Computed values

We ran HSE06 on Mn4C in No. 221 and found that its D(E) averaged from about 0.4 eV below to about 0.4 eV above E_F is 0.520 states/eV per atom, its electron spin polarization in an energy window around E_F is -55.09 % and its largest atomic spin magnetic moment is 4.250 μ_B. We ran mBEEF on CuAgV2O6 in No. 71 and found that its D(E) averaged from about 0.4 eV below to about 0.4 eV above E_F is 0.356 states/eV per atom. We ran r2SCAN-L on a Ta substitutional on Mo (site 3 of 3) in Nb6Mo5Ge in No. 12 (1 out of 10) and found that its D(E) averaged from about 0.4 eV below to about 0.4 eV above E_F is 0.669 states/eV per atom. When a neutral Sc vacancy (15-fold site) in Sc5As3 in No. 193 (supercell of 48 atoms) is calculated with PBEsol, the D(E) averaged from about 0.4 eV below to about 0.4 eV above E_F is 0.781 states/eV per atom. We ran N12 on a Ga substitutional on Cr in L12 CrPt3 in No. 221 (1 out of 8) and found that its D(E) averaged from about 0.4 eV below to about 0.4 eV above E_F is 1.127 states/eV per atom, its electron spin polarization in an energy window around E_F is 54.11 %, its net spin magnetisation per cell is 18.56 μ_B and its largest atomic spin magnetic moment is 2.614 μ_B. We ran r2SCAN+SOC on IrPt11Ag4 in No. 40 (widely separated impurity pair) and found that its D(E) averaged from about 0.4 eV below to about 0.4 eV above E_F is 0.850 states/eV per atom. When a neutral S vacancy (site 1 of 4) in TaNb2MoS8 in No. 25 (supercell of 24 atoms) is calculated with HISS+SOC (remark: doubtful: the average over energy may be far from the value at the Fermi level itself, and can even change the other way), the D(E) averaged from about 0.4 eV below to about 0.4 eV above E_F is 0.299 states/eV per atom. When MnNi2Al3 in No. 123 is calculated with TM, the D(E) averaged from about 0.4 eV below to about 0.4 eV above E_F is 0.462 states/eV per atom, the electron spin polarization in an energy window around E_F is -6.87 % and the largest atomic spin magnetic moment is 2.453 μ_B.